Calculated properties

Within TPSS, Ge1 Mn3 Sn2 in P6/mmm, #191 (spin polarisation off) is found to have a volume of 16 A^3/atom.

As1 Ga8 N4 P2 Sb1 in Cm, #8 was studied in PET-OMat-S (machine-learned potential), where its volume equals 17 A^3/atom.

Ag2 Au1 In6 Pd1 in P2, #3 was studied in PBEsol, where its ΔH_f equals -0.1 eV/atom.

Within SevenNet-0 (machine-learned potential), Cd5 Se4 Te1 in R3m, #160 is found to have a lowest ω_opt(Γ) (< 0 if imaginary) of 21.52 cm-1.

Rb2NaAuH6 in I4/mmm was studied in LDA, where its direction-averaged hole mass m_h (harmonic mean) equals 0.809 m_e.

Within SCAN0, Al1 Sb1 Se1 in Cm, #8 is found to have a calculated band gap of 2.4 eV.

Ni1 O7 S2 in P-1, #2 was studied in r2SCAN, where its magnetic moment per atom equals 0.2 Bohr magnetons per atom.

Ge1 Hf1 Si1 Ti1 in P21/m, #11 ((001) biaxial strain, ε = +2.4%) was studied in LDA, where its density of states within about 0.2 eV of the Fermi energy equals 0.396 states/eV per atom.

As2 Bi1 Li12 P1 in Imm2, #44 (-3.6% uniaxial deformation along [010]) was studied in PBEsol+D3(BJ), where its electron band mass equals 0.27 m_e.

In2O3 in Pbcn (+3.6% shear strain between [001] and [010]) was studied in r2SCAN, where its electron band mass equals 0.17 m_e. Experiment gives unstrained In2O3 (Ia-3) an electron mass of 0.3 m_e (density-of-states).

CuPN2 in I-42d was studied in PET-OMAD-S (machine-learned potential), where its bulk modulus B_0 equals 218 GPa.

Within rev-vdW-DF2, Al1 Si1 Te3 in C2/m, #12 is found to have a volume of 29 A^3/atom.

Within vdW-DF-cx, Ba1 S1 Se2 V1 in Amm2, #38 (spin polarisation off) (remark: doubtful: the average over energy may be far from the value at the Fermi level itself, and can even change the other way) is found to have a density of states within about 0.2 eV of the Fermi energy of 0.836 states/eV per atom.

Within v2-sregTM, Nb2 Ru3 Ti3 in Cmmm, #65 (shear strain of +3% between the [010] and [100] directions) is found to have a density of states within about 0.2 eV of the Fermi energy of 0.733 states/eV per atom.

molybdenum phosphide in P-6m2, #187 was studied in PBEsol, where its density of states within about 0.2 eV of the Fermi energy equals 0.387 states/eV per atom and its avg. Fermi velocity v_F equals 6.268 10⁵ m/s.

Cl2 Cr1 O2 Tl1 in Pmm2, #25 (ferromagnetic) was studied in HSE06, where its magnetic moment per atom equals 0.5 Bohr magnetons per atom.